First-principles data

C₂₂H₂₂N₆O₄ (space group P1̄) by r2SCAN+rVV10 => number of 2p electrons per carbon atom in filled states 2.7, normalized first moment of the occupied C 2p projected density of states about the VBM -5.68 eV, number of 1s electrons per hydrogen atom in filled states 0.7, normalized first moment of the occupied H 1s projected density of states about the VBM -6.44 eV, number of 2p electrons per oxygen atom in filled states 4.6, normalized first moment of the occupied O 2p projected density of states about the VBM -4.16 eV
BiCdF₆ (space group P3̄1c) by r²SCAN => number of 6s electrons per bismuth atom in filled states 1.5, normalized first moment of the occupied Bi 6s projected density of states about the VBM -8.23 eV, number of 6p electrons per bismuth atom in filled states 0.9, normalized first moment of the occupied Bi 6p projected density of states about the VBM -5.08 eV, number of 4d electrons per cadmium atom in filled states 9.9, normalized first moment of the occupied Cd 4d projected density of states about the VBM -6.45 eV
Bi₂MoO₆ (space group Cmce) by r²SCAN => number of 6s electrons per bismuth atom in filled states 1.8, normalized first moment of the occupied Bi 6s projected density of states about the VBM -7.98 eV, number of 6p electrons per bismuth atom in filled states 1.3, normalized first moment of the occupied Bi 6p projected density of states about the VBM -3.32 eV, number of 4d electrons per molybdenum atom in filled states 3.3, normalized first moment of the occupied Mo 4d projected density of states about the VBM -4.37 eV
Cu₂MnO₄ (space group I4₁/amd) by r2SCAN+U => number of 3d electrons per copper atom in filled states 9.1, normalized first moment of the occupied Cu 3d projected density of states about the VBM -4.11 eV, number of 3d electrons per manganese atom in filled states 5.1, normalized first moment of the occupied Mn 3d projected density of states about the VBM -2.64 eV, number of 2p electrons per oxygen atom in filled states 5.0, normalized first moment of the occupied O 2p projected density of states about the VBM -3.49 eV
C₁₅H₁₃BrO₄ (space group P1̄) by r2SCAN+rVV10 => number of 4p electrons per bromine atom in filled states 5.0, normalized first moment of the occupied Br 4p projected density of states about the VBM -1.95 eV
CaGePd (space group P6̄2m) by r²SCAN => number of 4d electrons per palladium atom in filled states 9.5, occupied Pd 4d band center relative to the Fermi level -3.46 eV, number of 4s electrons per germanium atom in filled states 1.6, occupied Ge 4s band center relative to the Fermi level -8.43 eV, number of 4p electrons per germanium atom in filled states 3.2, occupied Ge 4p band center relative to the Fermi level -2.78 eV
LiAlP2S6 (space group C2/c) by r2SCAN+rVV10 => number of 3p electrons per aluminum atom in filled states 1.7, number of 3p electrons per phosphorus atom in filled states 2.9, number of 3p electrons per sulfur atom in filled states 4.6, normalized first moment of the occupied S 3p projected density of states about the VBM -2.29 eV
C10H18CaCl2F2N2O4 (space group P21) by r2SCAN+rVV10 => number of 1s electrons per hydrogen atom in filled states 0.6, normalized first moment of the occupied H 1s projected density of states about the VBM -5.02 eV, number of 3p electrons per chlorine atom in filled states 5.7, normalized first moment of the occupied Cl 3p projected density of states about the VBM -0.72 eV, number of 2p electrons per fluorine atom in filled states 5.2, normalized first moment of the occupied F 2p projected density of states about the VBM -6.39 eV
C15H13Cl3N4O3S (space group P-1) by r2SCAN+rVV10 => number of 2p electrons per nitrogen atom in filled states 3.5, normalized first moment of the occupied N 2p projected density of states about the VBM -5.14 eV, number of 3p electrons per sulfur atom in filled states 4.3, normalized first moment of the occupied S 3p projected density of states about the VBM -1.40 eV, number of 3p electrons per chlorine atom in filled states 5.1, normalized first moment of the occupied Cl 3p projected density of states about the VBM -3.54 eV
CsEuS₄Si (space group P2₁2₁2₁) by r2SCAN+rVV10 => number of 3p electrons per sulfur atom in filled states 4.7, normalized first moment of the occupied S 3p projected density of states about the VBM -1.80 eV
AgF₈KY₂ (space group Pmmm) by r²SCAN => number of 3p electrons per potassium atom in filled states 6.0, normalized first moment of the occupied K 3p projected density of states about the VBM -10.94 eV, number of 4d electrons per silver atom in filled states 10, normalized first moment of the occupied Ag 4d projected density of states about the VBM -0.42 eV, number of 4d electrons per yttrium atom in filled states 0.9, normalized first moment of the occupied Y 4d projected density of states about the VBM -4.34 eV
Ca4IrAg (space group C2/c) by r²SCAN => number of 5d electrons per iridium atom in filled states 8.8, occupied Ir 5d band center relative to the Fermi level -2.09 eV, number of 4d electrons per silver atom in filled states 9.9, occupied Ag 4d band center relative to the Fermi level -5.04 eV
GaPtTi₂ (space group P4/mmm) by r²SCAN => number of 3d electrons per titanium atom in filled states 2.9, occupied Ti 3d band center relative to the Fermi level -2.04 eV, number of 5d electrons per platinum atom in filled states 8.9, occupied Pt 5d band center relative to the Fermi level -4.18 eV, number of 4s electrons per gallium atom in filled states 1.2, occupied Ga 4s band center relative to the Fermi level -7.22 eV
SrMn(AsO4)2 (space group C2/m) by r2SCAN+U => number of 3d electrons per manganese atom in filled states 4.7, normalized first moment of the occupied Mn 3d projected density of states about the VBM -4.08 eV, number of 4s electrons per arsenic atom in filled states 0.5, normalized first moment of the occupied As 4s projected density of states about the VBM -8.59 eV, number of 4p electrons per arsenic atom in filled states 1.2, normalized first moment of the occupied As 4p projected density of states about the VBM -4.71 eV
CsP₂S₂Se₅Y (space group C2) by r2SCAN+rVV10 => number of 3p electrons per sulfur atom in filled states 4.6, normalized first moment of the occupied S 3p projected density of states about the VBM -2.23 eV
Gd₂O₇Zr₂ pyrochlore by r²SCAN => number of 2p electrons per oxygen atom in filled states 4.9, normalized first moment of the occupied O 2p projected density of states about the VBM -1.98 eV
HfTiMoRh (space group F-43m) by r²SCAN => number of 5d electrons per hafnium atom in filled states 3.0, occupied Hf 5d band center relative to the Fermi level -2.20 eV, number of 3d electrons per titanium atom in filled states 2.7, occupied Ti 3d band center relative to the Fermi level -1.63 eV, number of 4d electrons per molybdenum atom in filled states 5.6, occupied Mo 4d band center relative to the Fermi level -1.36 eV
Ga₅La₂Pd₅ (space group Pmmm) by r²SCAN => number of 5d electrons per lanthanum atom in filled states 2.0, occupied La 5d band center relative to the Fermi level -2.43 eV, number of 4f electrons per lanthanum atom in filled states 0.2, occupied La 4f band center relative to the Fermi level -2.12 eV, number of 4d electrons per palladium atom in filled states 9.2, occupied Pd 4d band center relative to the Fermi level -3.24 eV
Sc4Ni2PtCu (space group R-3m) by r²SCAN => number of 3d electrons per scandium atom in filled states 1.9, occupied Sc 3d band center relative to the Fermi level -2.32 eV, number of 3d electrons per nickel atom in filled states 8.9, occupied Ni 3d band center relative to the Fermi level -1.96 eV, number of 5d electrons per platinum atom in filled states 9.0, occupied Pt 5d band center relative to the Fermi level -4.18 eV
C₁₃H₁₅NO (space group P1̄) by r2SCAN+rVV10 => number of 2p electrons per carbon atom in filled states 2.8, normalized first moment of the occupied C 2p projected density of states about the VBM -4.78 eV, number of 1s electrons per hydrogen atom in filled states 0.7, normalized first moment of the occupied H 1s projected density of states about the VBM -5.22 eV, number of 2p electrons per oxygen atom in filled states 4.7, normalized first moment of the occupied O 2p projected density of states about the VBM -3.51 eV
Ti2VSe4 (space group Cm) by r²SCAN => number of 3d electrons per titanium atom in filled states 2.8, normalized first moment of the occupied Ti 3d projected density of states about the VBM -2.62 eV, number of 3d electrons per vanadium atom in filled states 3.8, normalized first moment of the occupied V 3d projected density of states about the VBM -1.89 eV, number of 4p electrons per selenium atom in filled states 4.6, normalized first moment of the occupied Se 4p projected density of states about the VBM -3.94 eV
CoCu₆GeS₈ (space group F4̄3m) by r²SCAN => number of 3d electrons per copper atom in filled states 9.6, occupied Cu 3d band center relative to the Fermi level -2.43 eV, number of 3d electrons per cobalt atom in filled states 7.5, occupied Co 3d band center relative to the Fermi level -2.70 eV, number of 4s electrons per germanium atom in filled states 1.2, occupied Ge 4s band center relative to the Fermi level -10.67 eV
K2OsNCl5 (space group Pnma) by r²SCAN => number of 3p electrons per chlorine atom in filled states 5.5, normalized first moment of the occupied Cl 3p projected density of states about the VBM -2.39 eV
B₂Nb₃Sn₂Ti (space group P3m1) by r²SCAN => number of 5p electrons per tin atom in filled states 2.7, occupied Sn 5p band center relative to the Fermi level -3.39 eV, number of 2p electrons per boron atom in filled states 2.5, occupied B 2p band center relative to the Fermi level -2.91 eV